r2SCAN predicts that an O atom (bonded to 3 In; 2.80 Å from the defect) at an O vacancy with one H 3.7 Å away (charge -1; as H on metal; the missing O was bonded to 2 In and 2 Zn; the metals nearest to the vacant site are Zn at 1.8 Å, In at 2.0 Å, Zn at 2.3 Å, In at 2.7 Å and In at 3.4 Å) in a-InGaZnO (In:Ga:Zn = 5:1:6) (remark: not checked against measurements; a learned potential made the glass; it may ionize in a larger cell; metals trap two of the electrons, and in HSE06 such forms are almost never as stable as charge +1; without the cell's charged background, about 0.2 eV higher per unit of positive charge; with the core hole its sign may differ) has an initial-state O 1s binding-energy shift (relative to its element's mean in the defect-free film) of -0.33 eV and an initial-state O 1s binding-energy shift (relative to the same atom without the defect) of -0.31 eV.
rev-vdW-DF2 predicts that an atomic H adsorbate on the Si termination of Mo3Si(110) after preadsorption of C to an areal density of 8.9 atoms/nm² (supercell area of 1.35 nm²) (remark: the surface itself rearranges; may include a further rebuilding of the surface) has a shortest bond from adsorbate H to surface Si of 1.50 Å.
r2SCAN with half a core hole predicts that the O atom (of those within 4 Å) whose 1s level changes most at an O vacancy (charge 0) in amorphous In-Ga-Zn oxide (In:Ga:Zn = 3:2:1) (remark: such values missed their lab check; a learned potential made the glass; some sites may ionize in a larger cell; some sites aren't minima in HSE06; some sites include a lasting rearrangement of the glass) has a centroid of the O K-edge absorption (over 528 to 548 eV, with 1 eV broadening, calibrated to ZnO's measured peak, mean over the 3 sites where it's bonded to 3 In) of 538.29 eV, a centroid of the O K-edge absorption (over 528 to 548 eV, with 1 eV broadening, calibrated to ZnO's measured peak, mean over the 7 sites where it's bonded to 1 In, 1 Ga and 1 Zn) of 538.75 eV, a shift of the onset of the O K-edge absorption (relative to the same atom without the defect, mean over 32 sites) of -0.39 eV, a shift of the onset of the O K-edge absorption (relative to the same atom without the defect, lowest of 32 sites) of -1.06 eV, a shift of the onset of the O K-edge absorption (relative to the same atom without the defect, highest of 32 sites) of 0.24 eV and a scatter (1σ) of the shift of the onset of the O K-edge absorption (over 32 sites) of 0.34 eV.
HSE06 on r2SCAN geometries predicts that an O atom (bonded to 1 In, 2 Ga and 1 Zn; 3.62 Å from the defect) at interstitial H (charge -1; as a hydroxyl; nearest metals Ga at 2.5 Å, Ga at 2.5 Å, Ga at 2.8 Å, In at 2.8 Å and In at 3.0 Å) in amorphous In-Ga-Zn oxide (In:Ga:Zn = 1:2:1) (remark: such values missed their lab check; a learned potential made the glass; it may ionize in a larger cell; metals trap two of the electrons, and in HSE06 such forms are almost never as stable as charge +1; includes a lasting rearrangement of the glass) has a quadrupole coupling C_Q of ¹⁷O of 1.47 MHz.
r2SCAN gives the B–Li complex (B_Ga–Li_i) in wurtzite GaN (net charge +1 e) a Bader charge of N (one atom 3.1 Å from the defect's centre) of -1.62 e, a Bader charge of Ga (one atom 3.6 Å from the defect's centre) of 1.59 e, a Bader charge of Ga (one atom 3.9 Å from the defect's centre) of 1.61 e and a Bader charge of Ga (one atom 4.0 Å from the defect's centre) of 1.61 e.
r2SCAN predicts that an O atom (bonded to 3 In at 2.06 to 2.13 Å) in amorphous InGaZnO4 cooled from the melt at 3 K/ps (defect-free, melt-quenched sample 6) (remark: such values missed their lab check; a learned potential made the glass) has a quadrupole coupling C_Q of ¹⁷O of 4.56 MHz and a field-gradient asymmetry η of 0.51.
PBE0-D3(BJ)//ωB97X-D3(BJ) predicts that the gas-phase ion-pair formation e⁻ + NbF5(OMe2) → NbF5⁻ + Me2O⁺ + e⁻ (remark: not checked against measurements) has a thermochemical threshold energy at 0 K of 8.67 eV.
optB88-vdW on rev-vdW-DF2 geometries predicts that an ordered monolayer of the phosphonic acid C11H23O3P (R-PO(OH)2 → RPO3H* + ½ H2, R = undec-10-enyl) on W(110) (clean surface) (packing density 4.04 molecules/nm², 2 per supercell) (remark: this kind of calculation missed its lab check; such changes were mostly too negative; noisy by about 0.05 eV) has a change in work function on coating of -2.60 eV.
r2SCAN+rVV10 gives the etch step (*Si)2SiBr2 + Cl(g) → (*Si)SiBr2Cl + *Si• (Cl• breaking the Si-Si back bond; once the site has reacted with 1 Br2) on (2×1)-reconstructed Si(100) carrying one Br on every dimer atom (1.18 nm² supercell) (remark: includes the strain of a crowded layer; one ligand starts as a bridge to another atom; other bonds change too; without the halogen atom's spin-orbit coupling) a zero-point correction to the reaction energy (from the separated reactants to the product) of 0.03 eV.
r2SCAN with HSE06 band edges + a polaron self-interaction correction gives a Ca substitutional on B (Ca_B) in Al7BN8 [Cm] (atomically ordered alloy) (remark: this method missed its lab check on levels) a zero phonon line (electron capture at charge 0) of 4.13 eV, a relaxation energy (electron capture at charge 0) of 0.72 eV, a mean phonon energy (electron capture at charge 0) of 82 meV, a lower bound on the Huang Rhys factor (electron capture at charge 0) of 8.8, a classical barrier to nonradiative capture (electron capture at charge 0) of 4.06 eV and an emission width at 300 K (electron capture at charge 0) of 0.60 eV.
PW6B95-D3(BJ)//ωB97X-D3(BJ) gives the pre-reactive complex for gas-phase ligand exchange between RuOF4 and SiH2Cl2 to form RuOClF3 and SiH2ClF (multiplicity: singlet) (remark: not checked against measurements) an enthalpy at 298 K relative to the separated reactants of -13.9 kJ/mol.
harmonic transition-state theory on optB88-vdW//rev-vdW-DF2 predicts that the reaction MoO2(acac)2* → MoO2(acac)* + acac* on Mo(110) precovered with 24.0 B per nm² (1.75 nm² cell, acac: acetylacetonate) (remark: the same calculation in rev-vdW-DF2 missed its lab check on clean surfaces' barriers; the search may have missed a lower arrangement of the layer; the saddle is mainly another motion than the bond's breaking; may be too fast, as any rise to the separated fragments isn't counted) has a log10 of the reaction probability per collision from the gas (300 °C) of 0.0.
RPBE on r2SCAN geometries gives Ir diffusion by exchange with a vacancy in Al2Pt [Fm-3m] (occupying the Al lattice site, associated with a missing Al atom) (remark: not checked against measurements) a solute-vacancy binding energy (positive if they attract) of 1.00 eV.
r2SCAN gives AlAs [F-43m] (in uniaxial strain normal to (110), lateral lattice held) (remark: not checked against measurements) an ideal strength in uniaxial strain (first peak of the true stress) of 16.9 GPa, an engineering tensile strain at the peak stress of 27 % and a ratio of the ideal strength to the longitudinal modulus of 0.117.
HSE06 predicts that the S_N substitutional at a three-Ga-backed N dangling-bond site near a SiO2/polar-face Al0.25Ga0.75N interface (1.1 Å inside Al0.25Ga0.75N from interface 2, SiO2/Al0.25Ga0.75N on the (000-1) N face) (remark: one site in one model) has a net spin moment (charge state 0) of 0.00 μB, a length of the S atom's shortest bond, to Ga (charge state 0) of 2.220 Å and an intrinsic atomic orbital (IAO) charge of the S atom (charge state 0) of -0.12 e.
PBEsol on HSE06 geometries gives Hf on Si's site next to Si on N's site in beta-Si3N4 [P63/m] (charge -2, spin 1/2, on the N site with 3 Si at a mean 1.74 Å, about C1 symmetry, nucleus: Si with 1 N at 2.21 Å and 2 Si at 2.39 to 2.46 Å, part of the defect and with the most spin) a net spin on the atom (in its Voronoi cell) of 0.269 electrons.
r2SCAN+rVV10 predicts that a bilayer of BiTeCl (Cl-Bi-Te from the bottom) on BiTeCl (Te-Bi-Cl from the bottom) in AbC BcA stacking (atomic planes listed from the bottom, A/B/C for anions and a/b/c for cations) (remark: not checked against measurements) has an energy relative to AbC AbC stacking of -16.96 meV per unit cell, an interlayer spacing between the facing atomic planes of 2.654 Å, an interlayer shear mode of rigid layers of 16.7 cm-1 and an interlayer breathing mode of rigid layers of 24.2 cm-1.
r2SCAN ΔSCF on r2SCAN+rVV10 geometries gives a C atom (in C4H9S; bonded to 2 H and 2 C; 2.7 Å above the adsorbate-free surface's top heavy atom) of reacted BuSH (split into C4H9S (on Zr) and H (on O)) on clean monoclinic ZrO2(-111) surface (θ = 0.75 nm⁻²) (remark: its lab check passed, but had no case like this; other products may be lower) a core-level C 1s binding energy (from the vacuum level of the adsorbate-free surface, calibrated to one measured line) of 289.71 eV.
r2SCAN on r2SCAN+rVV10 geometries predicts that intact adsorbed Ti(OMe)4 on hydroxylated m-HfO2(-111) with terminal and bridging OH coverages of 2.3 and 2.3 nm⁻² (θ = 0.76 nm⁻²) (remark: a bond of the surface opens) has a shift of the vacuum level by the adsorbate (relative to the adsorbate-free surface) of -1.24 eV.
HSE06 ΔSCF on r2SCAN+rVV10 geometries predicts that an O atom (in C10H28GeO2SbSi2; bonded to C and Ge; accepting an H bond from O; one of 2 alike) of the adsorbed product of the step O-Ge(OEt)3* + Sb(SiMe3)3 → O-Ge(OEt)2(Sb(SiMe3)2)* + SiMe3(OEt) (earlier: Ge(OEt)4 binds at O-H and loses OEt as EtOH) on α-cristobalite SiO2(101) with 4.9 single silanols per nm² (coverage 0.61 per nm²) (remark: its lab check passed, but had no case like this; the product may have lower forms; less sure, as electrons probably drifted into a level that the hole pulls down) has a core-level O 1s binding energy (from the vacuum level of the adsorbate-free surface, calibrated to one measured line) of 537.46 eV and a core-level O 1s binding-energy shift (relative to the substrate's own line) of -0.49 eV.
optB86b-vdW gives an antiparallel bilayer of CdI2-type ZnBr2 midway between AbC AcB and AbC BaC stacking (atomic planes listed from the bottom, A/B/C for anions and a/b/c for cations) (remark: not checked against measurements; sensitive to the choice of valence shells) an energy relative to AbC AcB stacking of 11.64 meV per unit cell and an interlayer spacing between the facing atomic planes of 3.349 Å.
a mean-field microkinetic model on optB88-vdW//rev-vdW-DF2 (worse than guessing on published processes) predicts that two-step rhodium thermal ALD on a Rh(111) substrate with a RhF6–AlH3(N(CH3)3) pulse sequence (doses: 10 Pa for 2 s then 100 Pa for 10 s, with 5 s purges) (remark: this model missed its lab check; no growth of Rh, with solid C favoured; that may be false, as this functional puts deposition too far uphill; the co-reactant alone keeps depositing its own metal) has a net Rh growth per cycle (100 °C) of 0.00 atoms/nm².
PBEsol on HSE06 geometries gives a Pt substitutional on Ga (Pt_Ga) in zinc blende AsGa (charge +1, spin 1, about Cs symmetry, nucleus: As with 4 Ga at 2.45 to 2.46 Å, 6.2 Å from the atom with the most spin, mean of 2 alike, the higher in isotropic coupling's size of 2 such) (remark: the ground state is unsure; sensitive to the k-mesh) a quadrupole coupling eQVzz/h of ⁷⁵As of 14.1 MHz and a net spin on the atom (in its Voronoi cell) of 0.027 electrons.
HSE06 predicts that near-interfacial O_i defect in an a-HfO2/a-Al2O3 stack (z = 1.5 Å into a-Al2O3 (z = 0 at interface 1), nearest bonded atoms 2 O at q = +2, 2 Al and 1 Hf at q = -2) (remark: one site in one model; a metastable level; the glass itself may hold the carrier; this method missed its lab check) has a transition level above valence band of amorphous HfO2 (+2/+1) of 0.10 eV, a transition level below conduction band of amorphous HfO2 (+2/+1) of 5.46 eV, a transition level above valence band of amorphous Al2O3 (+2/+1) of 0.19 eV, a transition level below conduction band of amorphous Al2O3 (+2/+1) of 5.25 eV, a transition level above valence band of amorphous HfO2 (+1/0) of 0.06 eV and a transition level below conduction band of amorphous HfO2 (+1/0) of 5.49 eV.